Simulation summary

β-Ga2O3 [C2/m], Li on Ga's site next to Li on Ga's site, charge -1, spin 1/2, on the Ga site with 4 O at a mean 1.84 Å and the Ga site with 4 O at a mean 1.84 Å, about C2 symmetry / PBEsol on HSE06 geometries / integrated spin density summed over all Ga sites: -0.01 electrons / integrated spin density summed over all Li sites: 0.00 electrons / integrated spin density summed over all O sites: 1.01 electrons
gallium(III) phosphide, vacancy–H defect pair (Vac_P–H_i), charge -1, spin 1/2, about Cs symmetry / PBEsol on HSE06 geometries / integrated spin density summed over all Ga sites: 0.54 electrons / integrated spin density summed over all H sites: 0.08 electrons / integrated spin density summed over all P sites: 0.38 electrons
gallium(III) nitride, In–vacancy defect pair (In_Ga–Vac_Ga), charge -1, spin 1, about Cs symmetry / PBEsol on HSE06 geometries / integrated spin density summed over all Ga sites: 0.01 electrons / integrated spin density summed over all In sites: 0.00 electrons / integrated spin density summed over all N sites: 1.99 electrons